(ZnO)0.65(SnO2)0.35 glass
functional: DFT-r2SCAN
remark: a learned potential made the glass
static dielectric constant: 13.8

(In2O3)0.333(MgO)0.4(ZnO)0.267 glass
functional: r2SCAN with HSE06's shift
remark: a learned potential made the glass
refractive index at 633 nm: 2.025

(Al2O3)0.493(HfO2)0.343(ZrO2)0.164 glass
functional: r2SCAN with HSE06's shift
remark: a learned potential made the glass
computed Tauc gap: 5.62 eV
refractive index at 633 nm: 1.847

As36Se32S32 glass
functional: r2SCAN+rVV10
remark: a learned potential made the glass
density: 3.698 g/cm³
Young's modulus: 14.2 GPa
mean coordination: 2.36
mean bond length: 2.343 Å
formation energy: -0.0369 eV/atom